Simulation summary

crystal	symmetry	system	method	remark	result
huntite-type HoAl3(BO3)4	-	Mg substituting for Ho	r²SCAN with HSE06 band edges	further charges may be stable	unpaired electrons outside 4f shells (charge 0) 1; unpaired electrons outside 4f shells (charge -1) 0.00
trigonal Li3HoSb2	P-3m1, No. 164	Eu substituting for Ho	r²SCAN with HSE06 band edges	further charges may be stable; Its formation energy is below zero at every Fermi level, so either the crystal takes up this defect in bulk, or a competing phase that would limit it isn't listed	unpaired electrons outside 4f shells (charge -1) 7